Simulation summary

Crystal; Symmetry; System; Method; Result
S3SeW2; Pmm2; +2% uniaxial strain parallel to [001]; PBE+D3(BJ); "longest distance from Se to its first shell of neighbours 2.544 Å; mean transverse strain -0.334 %"
GeRb2Se3; C2/m; -1.6% uniaxial strain parallel to [001]; DFT (PBEsol); "longest distance from Se to its first shell of neighbours 2.441 Å; mean transverse strain 0.332 %"
CdZnSSe; Pmm2; -1.6% uniaxial strain along [001]; DFT (PBE); "longest distance from Se to its first shell of neighbours 2.648 Å; mean transverse strain 0.645 %"
Cd2MgSSe2; Imm2; ε_biax = -1.2% in the (001) plane; DFT (PBE); "longest distance from Se to its first shell of neighbours 2.665 Å; strain normal to the (001) plane 1.662 %"
PtSSe; C2/m; ε_biax = -2.4% in the (001) plane; PBE+D3(BJ); "longest distance from Se to its first shell of neighbours 2.518 Å; strain normal to the (001) plane 0.246 %"
Cd2S3Se3Sn4; P2/m; ε_biax = +3% in the (100) plane; DFT (PBEsol); "longest distance from Se to its first shell of neighbours 3.003 Å; strain normal to the (100) plane -3.038 %"
SSeSn; P1; ε_biax = -0.5% in the (001) plane; PBE+D3(BJ); "longest distance from Se to its first shell of neighbours 2.728 Å; strain normal to the (001) plane 0.511 %"
HfLi2PbSe4; Pmm2; at a pressure of 3 GPa; DFT (PBEsol); "longest distance from Se to its first shell of neighbours 2.819 Å; change in volume -7.125 %"
BiP3Se2Te4; Imm2; at a pressure of 2 GPa; DFT (r2SCAN); "longest distance from Se to its first shell of neighbours 3.134 Å; change in volume -4.918 %"
Ge2SSe3Sn2; Pm; ε_biax = -2% in the (001) plane; r2SCAN+rVV10; "longest distance from Se to its first shell of neighbours 2.765 Å; strain normal to the (001) plane 1.058 %"
As2Se3; C2/m; -1% biaxial strain in the (100) plane; PBE+D3(BJ); "longest distance from Se to its first shell of neighbours 2.963 Å; strain normal to the (100) plane 0.649 %"
BiSbSeTe2; Cm; ε_biax = +2% in the (001) plane; PBE+D3(BJ); "longest distance from Se to its first shell of neighbours 2.912 Å; strain normal to the (001) plane -1.795 %"